* LaSb3Te6 (P21/m): r2SCAN+rVV10 shifted to the HSE06 gap refractive index at 589 nm (along b) 4.89, refractive index at 589 nm (nearly perpendicular to the bc plane) 4.88, refractive index at 589 nm (at 8° from c) 5.21
* RbNaMnBr4 (P21/m): r2SCAN+U+rVV10 shifted to the HSE06 gap refractive index at 589 nm (along b) 1.74, refractive index at 589 nm (at 32° from c) 1.76, refractive index at 589 nm (at 49° from a) 1.76
* CsWF6 (C2/c): r2SCAN+U shifted to the HSE06 gap refractive index at 589 nm (along b) 1.55, refractive index at 589 nm (at 22° from a) 1.57, refractive index at 589 nm (at 13° from c) 1.57
* SrFe2O(BO3)2 (R32): r2SCAN+U shifted to the HSE06 gap refractive index at 589 nm (across c) 1.68, refractive index at 589 nm (along c) 1.77
* GeO (Pca21): r2SCAN+rVV10 shifted to the HSE06 gap refractive index at 589 nm (along a) 2.37, refractive index at 589 nm (along b) 2.35, refractive index at 589 nm (along c) 2.36 [experimental value: GeO (amorphous): refractive index 1.78]
* lanthanum bismuth iron oxide (LaBi4Fe5O15) (P1): r2SCAN+U shifted to the HSE06 gap refractive index at 589 nm (at 35° from b) 2.49, refractive index at 589 nm (at 37° from a) 2.59, refractive index at 589 nm (at 38° from c) 2.60
* rubidium zinc scandium fluoride (RbZnScF6) (Imma): r2SCAN shifted to the HSE06 gap refractive index at 589 nm (along a) 1.45, refractive index at 589 nm (along b) 1.43, refractive index at 589 nm (along c) 1.44
* cesium potassium thallium chloride (CsK2TlCl4) (P2/m): r2SCAN+rVV10 shifted to the HSE06 gap refractive index at 589 nm (nearly perpendicular to the bc plane) 1.72, refractive index at 589 nm (along b) 1.72, refractive index at 589 nm (at 9° from c) 1.73
* C9H6FeO8 (P-1): r2SCAN+rVV10 shifted to the HSE06 gap refractive index at 589 nm (at 40° from b) 1.72, refractive index at 589 nm (at 40° from c) 1.76, refractive index at 589 nm (at 53° from b) 1.85
* C26H36Cd2N2Se6 (P-1): r2SCAN+rVV10 shifted to the HSE06 gap refractive index at 589 nm (at 51° from b) 1.81, refractive index at 589 nm (at 25° from a) 2.01, refractive index at 589 nm (at 15° from c) 2.08
* thallium rhodium fluoride (Tl2RhF6) (P-3m1): r2SCAN shifted to the HSE06 gap refractive index at 589 nm (across c) 2.05, refractive index at 589 nm (along c) 2.09
* potassium aluminum sulfide (K3AlS3) (C2/m): r2SCAN+rVV10 shifted to the HSE06 gap refractive index at 589 nm (at 30° from c) 1.87, refractive index at 589 nm (along b) 1.90, refractive index at 589 nm (at 43° from a) 1.90
* barium strontium tin oxide (Ba3SrSn2O6) (P-3m1): r2SCAN shifted to the HSE06 gap refractive index at 589 nm (across c) 2.26, refractive index at 589 nm (along c) 2.12
* sodium arsenide (Na3As) (P63/mmc): r2SCAN shifted to the HSE06 gap refractive index at 589 nm (across c) 3.01, refractive index at 589 nm (along c) 3.20
* K2Ag2PuS4 (C2/m): r2SCAN shifted to the HSE06 gap refractive index at 589 nm (at 9° from a) 1.95, refractive index at 589 nm (along b) 2.12, refractive index at 589 nm (nearly perpendicular to the ab plane) 2.43
* potassium hafnium chloride (KHfCl14) (P1): r2SCAN+rVV10 shifted to the HSE06 gap refractive index at 589 nm (at 60° from a) 1.57, refractive index at 589 nm (at 34° from b) 2.01, refractive index at 589 nm (at 5° from c) 2.13